monoclinic (P21/c) ZrO2 with In on 6.25% of the cation sites and compensating vacancies on 1.56% of the O sites, clamped to the polar phase's (001) plane at 0% biaxial strain, in its own lowest orientation, one quasi-random Zr30In2O63 cell by r2SCAN+rVV10 -> effective number of nearest neighbors of In 6.1, mean interatomic distance from In to its bonded neighbors 2.174 Å, effective number of nearest neighbors of Zr 6.6, mean interatomic distance from Zr to its bonded neighbors 2.138 Å, effective number of nearest neighbors of O 3.4, mean interatomic distance from O to its bonded neighbors 2.140 Å
HfO2:In,Ta (6.25 and 6.25 cat%, respectively) in the monoclinic P21/c phase, fully relaxed, single Hf28In2Ta2O64 SQS by r2SCAN+rVV10 -> effective number of nearest neighbors of In 6.5, mean interatomic distance from In to its bonded neighbors 2.185 Å, effective number of nearest neighbors of Hf 6.7, mean interatomic distance from Hf to its bonded neighbors 2.125 Å, effective number of nearest neighbors of Ta 6.6, mean interatomic distance from Ta to its bonded neighbors 2.044 Å
antipolar orthorhombic (Pbca) ZrO2 with In on 12.5% of the cation sites and compensating vacancies on 3.12% of the O sites, stress-free, one quasi-random Zr28In4O62 cell by r2SCAN+rVV10 -> effective number of nearest neighbors of In 6.1, mean interatomic distance from In to its bonded neighbors 2.173 Å, effective number of nearest neighbors of Zr 6.6, mean interatomic distance from Zr to its bonded neighbors 2.142 Å, effective number of nearest neighbors of O 3.4, mean interatomic distance from O to its bonded neighbors 2.144 Å
P21/c HfO2 with 6.25% of the cations replaced by In, charge-balanced by O vacancies at 1.56% site concentration, film constrained in plane to the (111) net of the polar phase, biaxially strained by 0%, own lowest-energy orientation, alloy modeled by one Hf30In2O63 SQS by r2SCAN+rVV10 (remark: the monoclinic phase is strongly distorted) -> effective number of nearest neighbors of In 5.4, mean interatomic distance from In to its bonded neighbors 2.141 Å, effective number of nearest neighbors of Hf 6.2, mean interatomic distance from Hf to its bonded neighbors 2.112 Å, effective number of nearest neighbors of O 3.2, mean interatomic distance from O to its bonded neighbors 2.117 Å
In-doped tetragonal (P42/nmc) HfO2 with In on 18.8% of cation sites and compensating vacancies on 4.69% of O sites, fully relaxed, single Hf26In6O61 SQS by r2SCAN+rVV10 (remark: the tetragonal cell is distorted, and is tetragonal only on average) -> effective number of nearest neighbors of In 6.3, mean interatomic distance from In to its bonded neighbors 2.201 Å, effective number of nearest neighbors of Hf 6.8, mean interatomic distance from Hf to its bonded neighbors 2.137 Å, effective number of nearest neighbors of O 3.5, mean interatomic distance from O to its bonded neighbors 2.149 Å
In+Nb co-substituted HfO2 with the tetragonal P42/nmc structure (cation-site fractions: 6.25% In, 6.25% Nb), fully relaxed, single Hf28In2Nb2O64 SQS by r2SCAN+rVV10 (remark: the tetragonal cell is distorted, and is tetragonal only on average) -> effective number of nearest neighbors of In 5.8, mean interatomic distance from In to its bonded neighbors 2.160 Å, effective number of nearest neighbors of Hf 6.6, mean interatomic distance from Hf to its bonded neighbors 2.133 Å, effective number of nearest neighbors of Nb 4.8, mean interatomic distance from Nb to its bonded neighbors 1.949 Å
In/Ta co-doped orthorhombic Pbcn Hf0.5Zr0.5O2 with 3.12% In and 3.12% Ta on the cation sites, fully relaxed, single Hf15Zr15InTaO64 SQS by r2SCAN+rVV10 -> effective number of nearest neighbors of In 5.9, mean interatomic distance from In to its bonded neighbors 2.152 Å, effective number of nearest neighbors of Hf 5.8, mean interatomic distance from Hf to its bonded neighbors 2.080 Å, effective number of nearest neighbors of Zr 5.8, mean interatomic distance from Zr to its bonded neighbors 2.096 Å
HfO2:In,Nb (12.5 and 12.5 cat%, respectively) in the monoclinic P21/c phase, fully relaxed, single Hf24In4Nb4O64 SQS by r2SCAN+rVV10 -> effective number of nearest neighbors of In 6.5, mean interatomic distance from In to its bonded neighbors 2.181 Å, effective number of nearest neighbors of Hf 6.7, mean interatomic distance from Hf to its bonded neighbors 2.124 Å, effective number of nearest neighbors of Nb 6.4, mean interatomic distance from Nb to its bonded neighbors 2.039 Å
In+Ta co-substituted HfO2 with the tetragonal P42/nmc structure (cation-site fractions: 3.12% In, 3.12% Ta), fully relaxed, single Hf30InTaO64 SQS by r2SCAN+rVV10 -> effective number of nearest neighbors of In 5.9, mean interatomic distance from In to its bonded neighbors 2.171 Å, effective number of nearest neighbors of Hf 6.5, mean interatomic distance from Hf to its bonded neighbors 2.133 Å, effective number of nearest neighbors of Ta 5.4, mean interatomic distance from Ta to its bonded neighbors 1.985 Å
In+Ta co-substituted Hf0.5Zr0.5O2 with the tetragonal P42/nmc structure (cation-site fractions: 6.25% In, 6.25% Ta), fully relaxed, single Hf14Zr14In2Ta2O64 SQS by r2SCAN+rVV10 -> effective number of nearest neighbors of In 5.8, mean interatomic distance from In to its bonded neighbors 2.167 Å, effective number of nearest neighbors of Hf 6.4, mean interatomic distance from Hf to its bonded neighbors 2.129 Å, effective number of nearest neighbors of Zr 6.5, mean interatomic distance from Zr to its bonded neighbors 2.146 Å
In/Nb co-doped orthorhombic Pbcn HfO2 with 3.12% In and 3.12% Nb on the cation sites, fully relaxed, single Hf30InNbO64 SQS by r2SCAN+rVV10 -> effective number of nearest neighbors of In 5.9, mean interatomic distance from In to its bonded neighbors 2.150 Å, effective number of nearest neighbors of Hf 5.8, mean interatomic distance from Hf to its bonded neighbors 2.080 Å, effective number of nearest neighbors of Nb 5.7, mean interatomic distance from Nb to its bonded neighbors 1.986 Å
rutile TiO2 with 2 In for Ti and 2 interstitial Li in 8 formula units, lowest arrangement found, stress-free, space group C2 by r2SCAN+rVV10 (remark: not checked against measurements) -> effective number of neighbours coordinating indium 5.9, max. In displacement from ideal site 0.07 Å, max. O displacement from ideal site 0.21 Å, ⟨Li–X⟩ bond length 1.892 Å, shortest bond distance involving lithium 1.800 Å, effective number of neighbours coordinating lithium 4.2